Calculated properties

SrP₈N₁₄ [Cmcm, No. 63] was studied in r2SCAN meta-GGA, where its dE_g/dP equals 18.2 meV/GPa, its calculated band-gap deformation potential dE_g/d ln V equals -2.40 eV, its calculated change in the smallest direct energy gap per unit volumetric strain equals -2.40 eV and its incompressibility K equals 132 GPa.
Within r2SCAN meta-GGA, PrSbO₄ [P2₁/c, No. 14] is found to have an effective mass of holes in a direction inclined at 14° to [101] of 4.2 m_0, a mh* along b of 5.2 m_0 and an effective mass of holes in a direction inclined at 15° to [10−1] of 8.4 m_0.
rokühnite (FeCl₂·2H₂O) was studied in r2SCAN+U+rVV10, where its iron 3d occupation number per atom equals 6.2, its VBM-referenced center of mass of the occupied Fe 3d partial DOS equals -3.33 eV, its oxygen 2p occupation number per atom equals 5.1, its VBM-referenced center of mass of the occupied O 2p partial DOS equals -5.69 eV, its hydrogen 1s occupation number per atom equals 0.4 and its VBM-referenced center of mass of the occupied H 1s partial DOS equals -8.46 eV.
Within r2SCAN meta-GGA, ZrNiGe [P6₃mc, No. 186] is found to have a first-neighbor distance r(Ni–Ge) of 2.45 Å and a first-neighbor distance r(Zr–Ni) of 2.60 Å.
ZrAgZn₂ [Fm-3m, No. 225] was studied in r2SCAN meta-GGA, where its 11 component of the elastic stiffness tensor in Voigt notation equals 152 GPa, its 12 component of the elastic stiffness tensor in Voigt notation equals 96.0 GPa and its 44 component of the elastic stiffness tensor in Voigt notation equals 58.9 GPa.
Within r2SCAN meta-GGA, Na₄PbF₆ [Cmcm, No. 63] is found to have a m*h,a of 7.9 m_0.
Sc₃SiTe₂ [C2/m, No. 12] was studied in r2SCAN meta-GGA, where its Sc 3d PDOS at EF (states/eV/Sc atom) equals 0.75, its Si 3p PDOS at EF (states/eV/Si atom) equals 0.060, its Te 5s PDOS at EF (states/eV/Te atom) equals 0.003 and its Te 5p PDOS at EF (states/eV/Te atom) equals 0.059.
Within r2SCAN meta-GGA, Na₄AuPu₃S₈ [C2/m, No. 12] is found to have a net magnetization of 0.43 T and a spin polarisation at the Fermi level of 19 %.
Co3P6O20 [C2221] was studied in r2SCAN+U, where its cobalt 3d occupation number per atom equals 6.7, its VBM-referenced center of mass of the occupied Co 3d partial DOS equals -4.96 eV, its phosphorus 3p occupation number per atom equals 1.1, its VBM-referenced center of mass of the occupied P 3p partial DOS equals -5.46 eV, its oxygen 2p occupation number per atom equals 5.0 and its VBM-referenced center of mass of the occupied O 2p partial DOS equals -3.00 eV.
Within r2SCAN meta-GGA, HfPd₄In₃ [I4/mmm, No. 139] is found to have a volume-normalized absorption cross section of a small nanosphere in water (400–700 nm) of 18 μm²/μm³ and a volume-normalized absorption cross section of a small nanosphere in water (700–1350 nm) of 6.1 μm²/μm³.
Ca₂Ru₂Ge₂C [C2/m, No. 12] was studied in r2SCAN meta-GGA, where its Im ε_inter at ħω = 3 eV equals 12 and its Im ε_inter at ħω = 5 eV equals 6.4.
Within r2SCAN meta-GGA, Sc₆Sb₂TeSe₃ [C2/m, No. 12] is found to have an electric field gradient (EFG) Vzz at antimony nuclei of -0.52 ×10²¹ V/m², a ηQ(Sb) of 0.07, an absolute value of the nuclear quadrupole coupling constant of antimony of 6.80 MHz, a max. NQR freq. (Sb) of 2.04 MHz, an electric field gradient (EFG) Vzz at tellurium nuclei of 3.59 ×10²¹ V/m² and a ηQ(Te) of 0.33.
Within r2SCAN meta-GGA, LaSn2 [Cmmm] is found to have a smallest tin–tin separation d_min of 2.99 Å and a first-neighbor distance r(La–Sn) of 3.30 Å.
Sr3La3Au4 [Amm2] was studied in r2SCAN meta-GGA, where its ρλ product along the least favorable axis equals 52.5 ×10⁻¹⁶ Ω m².
Within r2SCAN meta-GGA, Fe₅CuAl₆ [Cmmm, No. 65] is found to have a mean Fe Bader volume of 16.5 Å^3, a mean Cu Bader volume of 15.5 Å^3 and a mean Al Bader volume of 9.1 Å^3.
Within r2SCAN meta-GGA, MgNi₂Ga₂ [P-3m1, No. 164] is found to have a width of the hyperbolic region of 0.00 eV and a ⟨ε2^inter⟩ (800–2500 nm) of 18.
YMg₉Cu₂ [I4₁/amd, No. 141] was studied in r2SCAN meta-GGA, where its first-neighbor distance r(Mg–Cu) equals 2.78 Å, its smallest magnesium–magnesium separation d_min equals 2.84 Å and its first-neighbor distance r(Y–Mg) equals 3.54 Å.
Sc₃MgPt₂ [P4/mmm, No. 123] was studied in r2SCAN meta-GGA, where its E_f equals -0.91 eV/atom.
Within r2SCAN meta-GGA, MgIrCuZn [Pmmm] is found to have a 44 component of the elastic stiffness tensor in Voigt notation of 93.9 GPa, a 55 component of the elastic stiffness tensor in Voigt notation of 87.2 GPa and a 66 component of the elastic stiffness tensor in Voigt notation of 107 GPa.
Pd₂Au₆Ga [P-1, No. 2] was studied in r2SCAN meta-GGA, where its mean Pd Bader volume equals 15.9 Å^3, its mean Au Bader volume equals 17.8 Å^3 and its mean Ga Bader volume equals 12.1 Å^3.
TlAg₂PdF₈ [Cmmm, No. 65] was studied in r2SCAN meta-GGA, where its energy separation to the next valence band of the same spin equals 0.00 eV.
Within r2SCAN meta-GGA, CaTi(PO₄)₂ [C2/c, No. 15] is found to have a bulk/shear modulus ratio of 1.52, a vl of 6.86 km s⁻¹, a transverse wave speed cT of 4.06 km s⁻¹, a Debye velocity of 4.50 km s⁻¹, a T_Debye of 583 K and a minimum lattice thermal conductivity of 1.6 W m-1 K-1.
Within r2SCAN meta-GGA, ErPtSi [Pnma, No. 62] is found to have a 11 component of the elastic stiffness tensor in Voigt notation of 214 GPa, a 12 component of the elastic stiffness tensor in Voigt notation of 81.4 GPa, a 13 component of the elastic stiffness tensor in Voigt notation of 95.1 GPa, a 22 component of the elastic stiffness tensor in Voigt notation of 266 GPa, a 23 component of the elastic stiffness tensor in Voigt notation of 136 GPa and a 33 component of the elastic stiffness tensor in Voigt notation of 240 GPa.
Pb4Fe3O8Cl [P4/mmm] was studied in r2SCAN+U, where its lead 6s occupation number per atom equals 1.8, its VBM-referenced center of mass of the occupied Pb 6s partial DOS equals -5.97 eV, its lead 6p occupation number per atom equals 1.0, its VBM-referenced center of mass of the occupied Pb 6p partial DOS equals -3.15 eV, its iron 3d occupation number per atom equals 5.7 and its VBM-referenced center of mass of the occupied Fe 3d partial DOS equals -5.58 eV.